DFT results

compound, space group, system, functional, remark, result
ordered AlAs0.875Sb0.125, "Cm, #8", "Pb substituting for Al (site 5 of 8), 1 out of 16", HSE06 hybrid DFT, "doubtful: the k-mesh, or the interpolation on it, may be too coarse", theoretical largest energy gap near the Fermi level 0.657 eV; M_tot per cell 0.000 μB; largest atomic spin magnetic moment 0.000 μB
Mg5Pd6Sn intermetallic, "P2/m, #10", "Au substituting for Pd (next to 7 Mg, 6 Pd and 1 Sn), 1 out of 12", r2SCAN+D3(BJ)+SOC, doubtful: it includes the strain energy of another functional's geometry, substitution energy 0.31 eV
Pd4Ni2Ge2Si, "Amm2, #38", "neutral Pd-on-Si antisite defect, pure-element reservoirs, 36-atom supercell", r2SCAN meta-GGA, -, E_f 3.95 eV
ordered Mg0.5Cd1.5Cu3Ga, "P3m1, #156", -, DFT (PBEsol), -, volume per atom 14.5 Å³/atom